{"formula": "orthorhombic Li2Pt2H3 (lithium platinum hydride)", "sg": "Cmmm", "xc": "r2SCAN", "phonon-limited resistivity at 300 K along the best direction [μΩ cm]": 2.46, "ratio of the highest to the lowest resistivity by direction": 3.04, "phonon-limited resistivity at 77 K by Ziman's formula in r2SCAN [μΩ cm]": 0.47, "rise of the phonon-limited resistivity with temperature at 300 K in r2SCAN [% per K]": 0.491, "Drude lifetime of the electrons at 300 K in r2SCAN [fs]": 19.4, "plasma energy in r2SCAN [eV]": 7.75}
{"formula": "tetragonal LaCu2Si2 (lanthanum copper silicide)", "sg": "I4/mmm", "xc": "PBEsol", "phonon-limited resistivity at 300 K along the best direction [μΩ cm]": 11.90, "ratio of the highest to the lowest resistivity by direction": 1.05, "phonon-limited resistivity at 77 K by Ziman's formula [μΩ cm]": 1.76, "rise of the phonon-limited resistivity with temperature at 300 K [% per K]": 0.38, "Drude lifetime of the electrons at 300 K [fs]": 16.2, "plasma energy in PBEsol [eV]": 4.96}
{"formula": "Nb2InC MAX phase", "xc": "PBEsol", "phonon-limited resistivity at 300 K along the best direction [μΩ cm]": 17.22, "ratio of the highest to the lowest resistivity by direction": 1.81, "phonon-limited resistivity at 77 K by Ziman's formula [μΩ cm]": 2.33, "rise of the phonon-limited resistivity with temperature at 300 K [% per K]": 0.40, "Drude lifetime of the electrons at 300 K [fs]": 13.6, "plasma energy in PBEsol [eV]": 4.22}
{"formula": "tetragonal KLu2Au3 intermetallic", "sg": "P4/mmm", "xc": "PBEsol", "phonon-limited resistivity at 300 K along the best direction [μΩ cm]": 27.88, "ratio of the highest to the lowest resistivity by direction": 3.88, "phonon-limited resistivity at 77 K by Ziman's formula [μΩ cm]": 8.59, "rise of the phonon-limited resistivity with temperature at 300 K [% per K]": 0.34, "Drude lifetime of the electrons at 300 K [fs]": 7.8, "plasma energy in PBEsol [eV]": 4.11}
{"formula": "tetragonal NiPdZn2 intermetallic", "sg": "I4/mmm", "xc": "r2SCAN", "phonon-limited resistivity at 300 K along the best direction [μΩ cm]": 2.64, "ratio of the highest to the lowest resistivity by direction": 1.96, "phonon-limited resistivity at 77 K by Ziman's formula in r2SCAN [μΩ cm]": 0.67, "rise of the phonon-limited resistivity with temperature at 300 K in r2SCAN [% per K]": 0.36, "Drude lifetime of the electrons at 300 K in r2SCAN [fs]": 26.7, "plasma energy in r2SCAN [eV]": 6.84}
{"formula": "B2 TiRu", "xc": "PBEsol", "phonon-limited resistivity at 300 K along the best direction [μΩ cm]": 5.04, "ratio of the highest to the lowest resistivity by direction": 1.00, "phonon-limited resistivity at 77 K by Ziman's formula [μΩ cm]": 0.45, "rise of the phonon-limited resistivity with temperature at 300 K [% per K]": 0.40, "Drude lifetime of the electrons at 300 K [fs]": 39.4, "plasma energy in PBEsol [eV]": 4.96}
{"formula": "tetragonal BaZnSn3 intermetallic", "sg": "I4mm", "xc": "PBEsol", "phonon-limited resistivity at 300 K along the best direction [μΩ cm]": 13.89, "ratio of the highest to the lowest resistivity by direction": 7.55, "phonon-limited resistivity at 77 K by Ziman's formula [μΩ cm]": 4.32, "rise of the phonon-limited resistivity with temperature at 300 K [% per K]": 0.34, "Drude lifetime of the electrons at 300 K [fs]": 7.8, "plasma energy in PBEsol [eV]": 5.68}
{"formula": "BaRuP", "sg": "P4/nmm", "xc": "r2SCAN", "phonon-limited resistivity at 300 K along the best direction [μΩ cm]": 39.85}
{"formula": "rhombohedral PtAu intermetallic", "sg": "R-3m", "xc": "r2SCAN", "phonon-limited resistivity at 300 K along the best direction [μΩ cm]": 3.17, "ratio of the highest to the lowest resistivity by direction": 1.50, "phonon-limited resistivity at 77 K by Ziman's formula in r2SCAN [μΩ cm]": 0.82, "rise of the phonon-limited resistivity with temperature at 300 K in r2SCAN [% per K]": 0.346, "Drude lifetime of the electrons at 300 K in r2SCAN [fs]": 24.2, "plasma energy in r2SCAN [eV]": 7.03}
{"formula": "cubic YMgZn2 intermetallic", "sg": "Fm-3m", "xc": "PBEsol", "phonon-limited resistivity at 300 K along the best direction [μΩ cm]": 11.69, "ratio of the highest to the lowest resistivity by direction": 1.00, "phonon-limited resistivity at 77 K by Ziman's formula [μΩ cm]": 2.06, "rise of the phonon-limited resistivity with temperature at 300 K [% per K]": 0.36, "Drude lifetime of the electrons at 300 K [fs]": 13.8, "plasma energy in PBEsol [eV]": 5.51}
{"formula": "trigonal K4Cl (potassium chloride)", "sg": "P-3m1", "xc": "PBEsol", "phonon-limited resistivity at 300 K along the best direction [μΩ cm]": 7.99, "ratio of the highest to the lowest resistivity by direction": 28.52, "resistivity at 300 K of a square wire 8 nm wide [μΩ cm]": 25.6}
{"formula": "Ti2PbC", "sg": "P63/mmc", "xc": "r2SCAN", "phonon-limited resistivity at 300 K along the best direction [μΩ cm]": 14.77, "ratio of the highest to the lowest resistivity by direction": 3.87, "phonon-limited resistivity at 77 K by Ziman's formula in r2SCAN [μΩ cm]": 2.22, "rise of the phonon-limited resistivity with temperature at 300 K in r2SCAN [% per K]": 0.41, "Drude lifetime of the electrons at 300 K in r2SCAN [fs]": 12.4, "plasma energy in r2SCAN [eV]": 4.49}
{"formula": "Sr3RuRh5P6", "sg": "C2", "xc": "PBEsol", "phonon-limited resistivity at 300 K along the best direction [μΩ cm]": 156.52, "ratio of the highest to the lowest resistivity by direction": 2.19, "phonon-limited resistivity at 77 K by Ziman's formula [μΩ cm]": 28.41, "rise of the phonon-limited resistivity with temperature at 300 K [% per K]": 0.391, "Drude lifetime of the electrons at 300 K [fs]": 8.0, "plasma energy in PBEsol [eV]": 1.65}
{"formula": "MgPd2Zn", "sg": "P4/mmm", "xc": "PBEsol", "phonon-limited resistivity at 300 K along the best direction [μΩ cm]": 2.98, "ratio of the highest to the lowest resistivity by direction": 1.60, "phonon-limited resistivity at 77 K by Ziman's formula [μΩ cm]": 0.71, "rise of the phonon-limited resistivity with temperature at 300 K [% per K]": 0.36, "Drude lifetime of the electrons at 300 K [fs]": 26.4, "plasma energy in PBEsol [eV]": 6.82}
{"formula": "orthorhombic CaMg2Pt intermetallic", "sg": "Cmcm", "xc": "PBEsol", "phonon-limited resistivity at 300 K along the best direction [μΩ cm]": 9.23, "ratio of the highest to the lowest resistivity by direction": 1.86, "resistivity at 300 K of a square wire 8 nm wide [μΩ cm]": 17.1}
{"formula": "sudburyite (PdSb)", "sg": "P6_3/mmc", "xc": "PBEsol", "phonon-limited resistivity at 300 K along the best direction [μΩ cm]": 13.70, "ratio of the highest to the lowest resistivity by direction": 1.15, "phonon-limited resistivity at 77 K by Ziman's formula [μΩ cm]": 3.03, "rise of the phonon-limited resistivity with temperature at 300 K [% per K]": 0.34, "Drude lifetime of the electrons at 300 K [fs]": 7.5, "plasma energy in PBEsol [eV]": 6.77}
{"formula": "tetragonal Li4PdH4 (lithium palladium hydride)", "sg": "I4/mmm", "xc": "PBEsol", "phonon-limited resistivity at 300 K along the best direction [μΩ cm]": 16.22, "ratio of the highest to the lowest resistivity by direction": 183.73, "phonon-limited resistivity at 77 K by Ziman's formula [μΩ cm]": 1.87, "rise of the phonon-limited resistivity with temperature at 300 K [% per K]": 0.565, "Drude lifetime of the electrons at 300 K [fs]": 43.6, "plasma energy in PBEsol [eV]": 2.15}
{"formula": "tetragonal BaAg2GaAs (barium silver gallium arsenide)", "sg": "I4mm", "xc": "PBEsol", "phonon-limited resistivity at 300 K along the best direction [μΩ cm]": 22.35, "ratio of the highest to the lowest resistivity by direction": 1.03, "phonon-limited resistivity at 77 K by Ziman's formula [μΩ cm]": 4.46, "rise of the phonon-limited resistivity with temperature at 300 K [% per K]": 0.35, "Drude lifetime of the electrons at 300 K [fs]": 12.3, "plasma energy in PBEsol [eV]": 4.21}
{"formula": "hexagonal ThAu3 intermetallic", "sg": "P6_3/mmc", "xc": "r2SCAN", "phonon-limited resistivity at 300 K along the best direction [μΩ cm]": 32.78}
{"formula": "rhombohedral Ti2B2C", "sg": "R-3m", "xc": "PBEsol", "phonon-limited resistivity at 300 K along the best direction [μΩ cm]": 5.98, "ratio of the highest to the lowest resistivity by direction": 1.03, "resistivity at 300 K of a square wire 8 nm wide [μΩ cm]": 37.1}
{"formula": "hexagonal ordered Hf0.5Ti0.5B2", "sg": "P6/mmm", "xc": "PBEsol", "phonon-limited resistivity at 300 K along the best direction [μΩ cm]": 5.15, "ratio of the highest to the lowest resistivity by direction": 1.51, "phonon-limited resistivity at 77 K by Ziman's formula [μΩ cm]": 0.30, "rise of the phonon-limited resistivity with temperature at 300 K [% per K]": 0.53, "Drude lifetime of the electrons at 300 K [fs]": 51.2, "plasma energy in PBEsol [eV]": 4.05}
{"formula": "tetragonal HfH (hafnium hydride)", "sg": "P4_2/mmc", "xc": "PBEsol", "phonon-limited resistivity at 300 K along the best direction [μΩ cm]": 14.30, "ratio of the highest to the lowest resistivity by direction": 2.46, "phonon-limited resistivity at 77 K by Ziman's formula [μΩ cm]": 4.59, "rise of the phonon-limited resistivity with temperature at 300 K [% per K]": 0.35, "Drude lifetime of the electrons at 300 K [fs]": 12.7, "plasma energy in PBEsol [eV]": 4.04}
{"formula": "tetragonal LaRuBH", "sg": "P4/nmm", "xc": "PBEsol", "phonon-limited resistivity at 300 K along the best direction [μΩ cm]": 107.76, "ratio of the highest to the lowest resistivity by direction": 4.19, "phonon-limited resistivity at 77 K by Ziman's formula [μΩ cm]": 24.52, "rise of the phonon-limited resistivity with temperature at 300 K [% per K]": 0.37, "Drude lifetime of the electrons at 300 K [fs]": 4.8, "plasma energy in PBEsol [eV]": 2.67}
{"formula": "trigonal K4H (potassium hydride)", "sg": "P-3m1", "xc": "r2SCAN", "phonon-limited resistivity at 300 K along the best direction [μΩ cm]": 7.56, "ratio of the highest to the lowest resistivity by direction": 37.48, "phonon-limited resistivity at 77 K by Ziman's formula in r2SCAN [μΩ cm]": 1.39, "rise of the phonon-limited resistivity with temperature at 300 K in r2SCAN [% per K]": 0.43, "Drude lifetime of the electrons at 300 K in r2SCAN [fs]": 45.2, "plasma energy in r2SCAN [eV]": 3.11}